Formula; Case; Theory; Remark; Result
amorphous In-Ga oxide (In:Ga = 1:5); O atom (bonded to 3 Ga at 1.86 to 2.18 Å), defect-free, quenched sample 3; LAK on r2SCAN geometries; "such values missed their lab check; a learned potential made the glass"; quadrupole coupling C_Q of ¹⁷O 5.44 MHz
structurally rearranged, initially clean (001) face of monoclinic ZrO2 with 0.9 oxygen atoms per square nanometer each replaced by 2 F; A = 1.07 nm² per surface cell; r2SCAN+rVV10; a rebuilt layer, which a real surface needn't reach; number of broken back bonds in the cell 1